compound & symmetry & case & theory & remark & result \\
\hline
MnP-type RhSi(010) with 15.6 O atoms per nm², deposited at random and annealed & - & mean of 2 samples, 142 Å² surface cell & LAK + Boltzmann transport & the same calculation in r2SCAN missed its lab check on pure metals & diffuse scattering fraction 1 - p (0 for specular scattering) 0.896; (ρ_film − ρ_0)·t/2 for a thick film with two identical surfaces, averaged over current directions 181.72 μΩ cm nm; (ρ − ρ_bulk)·d per surface of a thick film, current parallel to [100] 317.43 μΩ cm nm; (ρ − ρ_bulk)·d per surface of a thick film, current parallel to [001] 46.53 μΩ cm nm \\
adsorbate-free Ru(0001) surface & - & ordered monolayer of the phosphonic acid C8H19O3P (R-PO(OH)2 → RPO3H* + ½ H2, R = octyl), 3.17 × 10¹⁴ molecules/cm², 1 per cell & rev-vdW-DF2 & not checked against measurements & grafting energy per molecule from the vapour onto the ungrafted surface (favourable when negative) -2.58 eV; areal reaction energy ΔE/A (uncoated surface and gas as reference, ΔE < 0 favorable) -8.2 eV/nm²; Φ_bare 5.34 eV \\
reaction Ru(chd)* → Ru* + chd* on Al-terminated RuAl(100) & - & chd: 1,3-cyclohexadiene & optB88-vdW//rev-vdW-DF2 & this method puts whole depositions too far uphill & reaction energy E_rxn, non-interacting separate adsorbates 0.73 eV \\
TiN (100), bare & - & MoCl5 adsorbed on a full inhibitor layer of 3-hexyne (bound by hexyne → C6H9* + ½ H2; 2.8 per nm²), 1.78 nm² periodic slab model & transition-state theory on r2SCAN+rVV10 & not checked against measurements; with estimated vibrations & k_B T² d ln k_des/dT for molecular desorption at 400 °C 2.90 eV; log10 of the attempt frequency for molecular desorption in s⁻¹ at 400 °C 19.3; lg(k_des/s⁻¹), molecular desorption, T = 250 °C -8.7; lg(k_des/s⁻¹), molecular desorption, T = 400 °C -2.4; lg(k_des/s⁻¹), molecular desorption, T = 550 °C 1.5 \\
the product complex of the gas-phase ligand exchange RuCl4 + BH3 → RuHCl3 + BH2Cl & - & singlet & r2SCAN-D4//ωB97X-D3(BJ) & not checked against measurements; a ground state's spin is unsure & ΔH(298 K) relative to separated reactants -131.8 kJ/mol \\
Si-O bond breaking by F⁻ in the water-solvated Si(OSiH3)(CH3)2-OSiH3 cluster model of a low-dielectric-constant organosilicate & - & explicit solvation by 3 extra waters, 1 molar etchant, direct channel, not via an adduct & ωB97M-V/SMD//B3LYP-D4 & this method missed its lab check & ΔE_el(separated reactants → reactant complex) -31.1 kJ/mol; electronic energy of the transition state relative to the separated reactants (Si-F forms and Si-O breaks) 50.0 kJ/mol; electronic energy ΔE of the product complex referenced to the free reactants -5.3 kJ/mol \\
the reaction MoCl* → Mo* + Cl* on Si-terminated Mo3Si(110) & - & - & rev-vdW-DF2 & - & d(Mo–Cl) at the transition state for the bond being cleaved 4.04 angstrom; abs(ν_imag) at the TS, rigid slab 64 1/cm; net Bader charge of the adsorbate at the transition state -0.39 e; change in forward activation energy on including zero-point energy -0.01 eV \\
4H-silicon carbide & P63mc, hexagonal & boron-oxygen pair (B_C–O_i), 4H polytype, charge 0, spin 1/2, on the hexagonal site of C, about Cs symmetry, nucleus: Si with 4 C at 1.88 to 1.89 Å, 4.66 Å from the atom with the most spin & r2SCAN on HSE06 geometries & this charge is never the stable one & integrated spin magnetization in the atom's Voronoi volume 0.029 electrons \\
the gas-phase dissociative electron attachment e⁻ + Rh(EtCp)(C2H4) → Rh(C2H4) + EtCp⁻ & - & - & ωB97M-V//ωB97X-D3(BJ) & not checked against measurements & reaction threshold energy from thermochemistry at 0 K 1.49 eV \\
low-density amorphous structure of InGaZnO4 at 4.75 grams per cubic centimetre & - & Zn atom (bonded to 4 O; 2.75 Å from the defect) at an O vacancy holding one H (charge -1; as H on metal; the missing O was bonded to 1 In and 2 Ga; nearest metals Ga at 1.6 Å, Ga at 1.8 Å, In at 2.3 Å, Zn at 3.2 Å and Zn at 3.2 Å) & HSE06 on r2SCAN geometries & such values missed their lab check; a learned potential made the glass; metals trap two of the electrons, and in HSE06 such forms are almost never as stable as charge +1 & ⁶⁷Zn quadrupole coupling C_Q (eQV_zz/h) 22.7 MHz \\
a 5-atom Ta cluster on bare monoclinic HfO2(-111) & - & lowest form found, unreacted with the surface & PBEsol & the same calculation in r2SCAN+rVV10 missed its lab check; rests on an intact structure that is metastable against reacting with the surface & energy gain per atom on clustering of isolated adatoms (positive if clustering is favorable) 2.66 eV; E_(N−1) + E_1 − E_N (adsorbed clusters and isolated adatom) 3.65 eV; energy required to break up into separate 3- and 2-atom clusters on the surface 3.93 eV \\
one Cu atom on free-standing monolayer h-BN with a single B vacancy, at 6% biaxial tension & - & - & rev-vdW-DF2 on r2SCAN+rVV10 geometries & the same calculation in r2SCAN+rVV10 missed its lab check & binding strength at the deepest site, measured from the isolated atom (positive if bound) 6.58 eV; energy at the penetration transition state, referenced to the free atom -6.41 eV; energy at the global minimum site vs. adatom on the pristine sheet -6.11 eV; energy of the penetration transition state referenced to the adatom on the pristine sheet -5.95 eV \\
amorphous Ga-Zn oxide (Ga:Zn = 1:1) & - & Ga atom (bonded to 4 O; 3.53 Å from the defect) at interstitial H (charge -1; as a hydroxyl; nearest metals Ga at 2.3 Å, Zn at 2.5 Å, Zn at 2.8 Å, Zn at 2.9 Å and Zn at 3.0 Å) & HSE06 on r2SCAN geometries & such values missed their lab check; a learned potential made the glass; metals trap two of the electrons, and in HSE06 such forms are almost never as stable as charge +1; includes a lasting rearrangement of the glass & C_Q(⁷¹Ga) -8.1 MHz \\
rocksalt-structured AlN with 4.17% of its cation sites taken by Zn and 2.08% by Ta & - & zero pressure, one Al45Zn2TaN48 SQS & r2SCAN+rVV10 & - & mean Bader charge on Al atoms 2.54 e; mean Bader charge on Ta atoms 2.68 e; mean Bader charge on Zn atoms 1.22 e; mean Bader charge on N atoms -2.49 e \\
TaNF2* dissociation into TaF2* and N* on the N-terminated ε-TaN(10-11) surface & - & - & RPBE//rev-vdW-DF2 & the saddle has no imaginary mode on a rigid slab & activation barrier relative to the adsorbed reactant 1.34 eV \\
reaction Al(Me-amd)* → Al* + Me-amd* on Al/Rh-terminated RhAl(110) & - & Me-amd: N,N'-dimethylacetamidinate & optB88-vdW//rev-vdW-DF2 & the same calculation in rev-vdW-DF2 missed its lab check; DFT didn't follow the whole path & activation barrier relative to the adsorbed reactant 1.28 eV \\
180-degree domain wall lying in (110) in ferroelectric Pca21 Hf0.5Zr0.5O2 & - & with the tetragonal pattern kept and the polar layers in register, cations ordered in planes that alternate along a & r²SCAN & not checked against measurements & domain-wall energy 320.8 mJ/m²; energy barrier for collective wall migration by one step (O remains in its cation tetrahedron) 55.6 mJ/m²; change of P across the DW, with O remaining inside its cation tetrahedron 103.9 μC/cm² \\
OH-covered amorphous SiO2 (4.1 nm⁻²) & - & etch step (*O)SiF3 + HF(g) + NH3(g) → *OH + NH3(g) + SiF4(g) (HF breaking the last Si-O back bond, with NH3 as the proton's relay; once the site has reacted with 2 HF), Si site with initial d(Si–F) = 1.56, 1.57, 1.57 Å and d(Si–O) = 1.60 Å, 1.45 nm² supercell & transition-state theory on RPBE//r2SCAN+rVV10 & r2SCAN+rVV10 missed its lab check on barriers; one patch of a glass that a learned potential made; one site of one small amorphous model; the products lie above the transition state; the surface is metastable, as it has a lower form & log10 of the unimolecular rate constant in s⁻¹ at 25 °C, intermediate to transition state 10.3; log10 of the unimolecular rate constant in s⁻¹ at 250 °C, intermediate to transition state 11.7 \\
N2O on 2×1-reconstructed Si0.5Ge0.5(100) with both atoms of each dimer capped by one H & - & coverage 0.82 × 10¹⁴ cm⁻², molecular state & ωB97M-V//r2SCAN+rVV10 & not checked against measurements; one random arrangement of the alloy; at best metastable, as a reacted form is lower in r2SCAN+rVV10 & ΔE_ads (negative means binding) -0.22 eV \\
gas-phase oxidative addition Rh(C2H4)(acac) + Si2H6 → Rh(C2H4)(SiH3)2(acac) & - & acac: acetylacetonate & ωB97X-D3(BJ) & - & Hirshfeld atomic charge on rhodium in reactant 1 0.33 e; Si-Si bond length (reacting bond, second reactant) 2.33 angstrom; Mayer bond index of the reacting Si–Si bond of the second reactant 0.95; Hirshfeld charge q(Si) at the reaction centre of the second reactant 0.2 e \\
aqueous reaction of water with the GaN model cluster Ga(OH)2(H2O)-NH2 that breaks the Ga–N bond & - & hydrolytic cleavage in neat water with 3 additional explicit waters & PBE0-D3(BJ)/SMD//B3LYP-D4 & this method missed its lab check; includes the metal's uptake of water; the metal may hold too few waters & ΔG of the reactant complex vs. separated reactants (25 °C) 5.5 kJ/mol; activation free energy ΔG‡ for breaking the Ga-N bond at 25 °C (referenced to infinitely separated reactants) 46.0 kJ/mol; G(product complex) − G(separated reactants) at 25 °C 5.4 kJ/mol \\
an isolated pair of neutral Li and Xe atoms & - & lowest electronic state found, the interaction energy over the bare nuclei's repulsion & scalar-relativistic r2SCAN & not checked against measurements & screening function φ(0.1 Å) 0.461; screening function φ(0.125 Å) 0.399; screening function φ(0.15 Å) 0.350; screening function φ(0.2 Å) 0.277; screening function φ(0.25 Å) 0.220; screening function φ(0.3 Å) 0.176 \\
aqueous species Ga(C5H7O2)(OH)(H2O)3⁺ & - & octahedral, singlet, ligand bound by 2 carbonyl O; ligand, in any protonation state: acetylacetonate & ωB97M-V/SMD//B3LYP-D4 with 12 explicit outer waters & - & net intrinsic atomic orbital charge of the outer-sphere water molecules 0.24 e \\
[Hf(C6H4O2)(OH)4]²⁻ dissolved in water & - & octahedral, singlet, ligand bound by 2 phenolic O; ligand, in any protonation state: catecholate & B3LYP-D4/C-PCM with 12 explicit outer waters & - & mean bond length from Hf to the ligand's phenolic O 2.168 Å; average Hf–OH bond length 2.098 angstrom; no. of H-bonds donated to outer H₂O 3; H-bond count with outer waters (solute as acceptor) 12 \\
the gas-phase dissociative ionization e⁻ + AlH3(NEtMe2) → AlH3 + NEtMe2⁺ + 2 e⁻ & - & - & B2GP-PLYP-D3(BJ)//ωB97X-D3(BJ) & not checked against measurements & reaction threshold energy from thermochemistry at 0 K 8.92 eV \\
B2 ScAg & - & geometry optimized at the r²SCAN level & HSE06 + Boltzmann transport with a constant relaxation time & the same calculation in r2SCAN missed its lab check on Hall coefficients for a constant mean free path & low-field ordinary Hall constant at 295 K (positive if hole-like) 0.394 ×10⁻¹⁰ m³/C \\
amorphous phase of In-Ga-Zn-O with 1:3:2 cation stoichiometry & - & interstitial H (charge 0; as H on metal; nearest metals Zn at 1.7 Å, Ga at 2.8 Å, Ga at 2.8 Å, Zn at 3.0 Å and Zn at 3.1 Å) & HSE06 on r2SCAN geometries & not checked against measurements; a learned potential made the glass; the structure isn't a minimum in HSE06; this form is never the stable one in HSE06 & standard deviation of the full EPR spectrum due to In, Ga and H hyperfine splittings 19.6 mT; standard deviation σ of the entire In, Ga and H hyperfine pattern in ESR after removing the nucleus with the largest contribution 2.1 mT; effective fraction of the ~170-atom cell over which the spin is delocalised (participation ratio) 0.025 \\
MoO2(acac)2 adsorbed on Mo(110) precovered with 9.1 H per nm² & - & 1.75 nm² cell, acac: acetylacetonate & RPBE//rev-vdW-DF2 & the same calculation in rev-vdW-DF2 missed its lab check on clean surfaces & binding energy to the surface (negative if bound) -2.22 eV \\
lone Cd atom on a substrate-free pristine 1T-HfSe2 single layer & - & - & r2SCAN+rVV10 & this method missed its lab check; may not be converged & energy at the penetration transition state, referenced to the free atom 3.61 eV; energy change on moving one Cd atom from the bulk to the transition state for crossing the sheet 4.94 eV \\
amorphous Ta2O5 with 4.7×10¹⁴ OH/cm² & - & reaction Ru(tmm)(CO)3 → Ru(tmm)(CO)2* + CO (Ru(tmm)(CO)3 = tricarbonyl(trimethylenemethane)ruthenium) at a full inhibitor layer of acetic acid (bound by AcOH + OH* → C2H3O2* + H2O; 3.9 per nm²), 1.27 nm² supercell, gas pressure 10 Pa & transition-state theory on rev-vdW-DF2//r2SCAN+rVV10 & not checked against measurements; an unconfirmed saddle; one patch of a glass that a learned potential made; the reference layer relaxed to a lower form; the separated products may be too high; the slab has a lower form; with estimated vibrations & log10 of the net rate per site in s⁻¹ at 150 °C, ignoring competing reactions -15.0; log10 of the net rate per site in s⁻¹ at 250 °C, ignoring competing reactions -12.3; log10 of the net rate per site in s⁻¹ at 350 °C, ignoring competing reactions -10.3 \\
aqueous cleavage of the B-O bond of B(OH)2-OSi(OH)3 (a cluster model of borosilicate glass) by OH⁻ with N(CH3)4⁺ & - & 3 additional explicit water molecules, 1 M preassociated etchant, associative pathway & ωB97M-V/SMD//B3LYP-D4 & this method missed its lab check & ΔE_el(separated reactants → reactant complex) -100.1 kJ/mol; E_elec rel. to isolated reactants (TS1, B-O formation/H transfer) -77.3 kJ/mol; electronic energy of the adduct intermediate relative to the separated reactants -115.3 kJ/mol; second-step (B–O bond scission) transition-state electronic energy relative to the reactants at infinite separation -74.4 kJ/mol; electronic energy ΔE of the product complex referenced to the free reactants -101.9 kJ/mol \\
Ga-Zn-O in the amorphous phase (Ga:Zn at. ratio 1:5) & - & nearest metal to an H on metal at interstitial H (charge -1) & LAK on r2SCAN geometries & such values missed their lab check; a learned potential made the glass; some sites include a lasting rearrangement of the glass; most sites probably have a lower form & ⁶⁷Zn nuclear quadrupole coupling constant C_Q (mean absolute value, 7 sites with Zn in that position) 20.7 MHz; ⁶⁷Zn C_Q magnitude (min of 7 Zn sites) 10.1 MHz; maximum magnitude of the ⁶⁷Zn quadrupolar coupling constant C_Q over 7 sites where that atom is Zn 34.2 MHz; spread (1 s.d.) in the absolute value of the nuclear quadrupole coupling constant C_Q of ⁶⁷Zn among 7 sites where the atom is zinc 7.5 MHz \\